Task: estimate the r2SCAN meta-GGA result for ScC (Pnma).
Answer: ρ 3.81 g/cm^3, energy above the convex hull of competing phases 8 meV atom⁻¹, cohesion energy 6.41 eV/atom and density of states at the Fermi level 0.27 per eV per atom
As measured, ScC (Fm-3m) has a density of 3.59 g/cm³.

Task: estimate the r2SCAN meta-GGA result for Ti3ZrN4 (R-3m).
Answer: ρ 5.96 g/cm^3, energy above the convex hull of competing phases 46 meV atom⁻¹, cohesion energy 6.76 eV/atom and density of states at the Fermi level 0.40 per eV per atom

Q: What does r2SCAN meta-GGA give for BaNdGaO4 (I4mm)?
A: The ρ is 7.11 g/cm^3 and the energy above the convex hull of competing phases is 91 meV atom⁻¹.

Q: What does r²SCAN+U give for Na3Co2SbO6 (C2/m)?
A: The ρ is 5.05 g/cm^3 and the energy above the convex hull of competing phases is -50 meV atom⁻¹.

Task: estimate the r2SCAN meta-GGA result for LaBa5O6 (C2/m).
Answer: ρ 6.25 g/cm^3, energy above the convex hull of competing phases 8 meV atom⁻¹, cohesion energy 5.43 eV/atom and density of states at the Fermi level 0.18 per eV per atom

Q: What does HSE06+D3 give for RuSmH4 (Cmcm)?
A: The ρ is 7.88 g/cm^3 and the energy above the convex hull of competing phases is -119 meV atom⁻¹.

Task: estimate the r2SCAN meta-GGA result for Ni3Sc2 (Cmce).
Answer: ρ 5.91 g/cm^3, energy above the convex hull of competing phases 51 meV atom⁻¹, cohesion energy 4.83 eV/atom and density of states at the Fermi level 0.62 per eV per atom

Q: What does r2SCAN meta-GGA give for Rh2Y3Si3 (Cmcm)?
A: The ρ is 6.05 g/cm^3, the energy above the convex hull of competing phases is 2 meV atom⁻¹, the cohesion energy is 5.71 eV/atom and the density of states at the Fermi level is 0.47 per eV per atom.

Task: estimate the r2SCAN meta-GGA result for Ca6PbO8 (Fm-3m).
Answer: ρ 4.34 g/cm^3, energy above the convex hull of competing phases 25 meV atom⁻¹ and cohesion energy 5.33 eV/atom

Q: What does r2SCAN meta-GGA give for Ga2Ca2O5 (Ima2)?
A: The ρ is 4.58 g/cm^3, the energy above the convex hull of competing phases is 9 meV atom⁻¹ and the cohesion energy is 5.30 eV/atom.

Q: What does r²SCAN+rVV10 give for rock-salt CdTe?
A: The ρ is 7.20 g/cm^3, the energy above the convex hull of competing phases is 125 meV atom⁻¹, the cohesion energy is 2.29 eV/atom and the density of states at the Fermi level is 0.43 per eV per atom.
In the lab, CdTe (ZnS type, F-43m) shows a cohesive energy of 99 kcal/mol (atomization enthalpy at 298 K, thermochemical cycle). In the lab, CdTe (cubic, F-43m) shows a density of 5.85 g/cm³.

Q: What does r²SCAN+rVV10 give for Bi2SnSr2 (Immm)?
A: The ρ is 6.90 g/cm^3, the energy above the convex hull of competing phases is 38 meV atom⁻¹, the cohesion energy is 3.25 eV/atom and the density of states at the Fermi level is 0.37 per eV per atom.

Q: What does r²SCAN+rVV10 give for BiLaSr (I4/mmm)?
A: The ρ is 6.68 g/cm^3, the energy above the convex hull of competing phases is 13 meV atom⁻¹, the cohesion energy is 3.85 eV/atom and the density of states at the Fermi level is 0.67 per eV per atom.

Q: What does r²SCAN+U give for FeLa3O6 (Cmc21)?
A: The ρ is 5.94 g/cm^3 and the energy above the convex hull of competing phases is 10 meV atom⁻¹.

Q: What does r²SCAN+rVV10 give for GdTlK2I6 (P21/c)?
A: The ρ is 4.70 g/cm^3, the energy above the convex hull of competing phases is 19 meV atom⁻¹ and the cohesion energy is 3.18 eV/atom.

Q: What does r2SCAN meta-GGA give for ZrHf2N2 (R-3m)?
A: The ρ is 11.25 g/cm^3, the energy above the convex hull of competing phases is 5 meV atom⁻¹ and the density of states at the Fermi level is 0.27 per eV per atom.

Task: estimate the r²SCAN+U result for Ba3Fe2O6 (I4/mmm).
Answer: ρ 5.98 g/cm^3 and energy above the convex hull of competing phases -14 meV atom⁻¹

Task: estimate the r2SCAN meta-GGA result for YZrNi2 (P21/m).
Answer: ρ 6.78 g/cm^3, energy above the convex hull of competing phases 5 meV atom⁻¹, cohesion energy 5.18 eV/atom and density of states at the Fermi level 0.68 per eV per atom

Task: estimate the r2SCAN meta-GGA result for NiZr2As (P21/m).
Answer: ρ 7.44 g/cm^3, energy above the convex hull of competing phases -15 meV atom⁻¹, cohesion energy 5.66 eV/atom and density of states at the Fermi level 0.62 per eV per atom

Q: What does rev-vdW-DF2 give for CuBaSi (P213)?
A: The ρ is 5.29 g/cm^3, the energy above the convex hull of competing phases is 1 meV atom⁻¹ and the density of states at the Fermi level is 0.48 per eV per atom.

Task: estimate the r²SCAN+rVV10 result for Sn3SrS4 (R-3m).
Answer: ρ 4.71 g/cm^3, energy above the convex hull of competing phases 103 meV atom⁻¹ and cohesion energy 3.99 eV/atom

Q: What does r2SCAN meta-GGA give for Lu2TeO6 (P42/mnm)?
A: The ρ is 8.12 g/cm^3, the energy above the convex hull of competing phases is 46 meV atom⁻¹ and the cohesion energy is 5.81 eV/atom.

Q: What does r²SCAN+rVV10 give for Be2MgP2 (P-3m1)?
A: The ρ is 2.44 g/cm^3, the energy above the convex hull of competing phases is -89 meV atom⁻¹ and the cohesion energy is 3.92 eV/atom.

Q: What does DFT (PBEsol) give for Cr3SiB4 (Pmmm)?
A: The ρ is 5.77 g/cm^3, the energy above the convex hull of competing phases is 34 meV atom⁻¹ and the density of states at the Fermi level is 0.44 per eV per atom.